DFT results

In3Ce7O2 (I4/mmm, No. 139), (0 0 1) slab
functional: PET-MAD, on structures that it relaxed and DFT didn't
remark: on (001), with the saddle 1.46 eV below the gas
dissociative adsorption barrier of gas-phase N2 (MLIP, on MLIP-relaxed structures): 0.00 eV

CoScSi (Pnma, No. 62), (1 0 1) slab
functional: PET-MAD, on structures that it relaxed and DFT didn't
remark: on (101), next to Co, Sc and Si
dissociative adsorption barrier of gas-phase N2 (MLIP, on MLIP-relaxed structures): 0.70 eV
E_ads(dissociated N2, adjacent fragments, MLIP//MLIP): -0.03 eV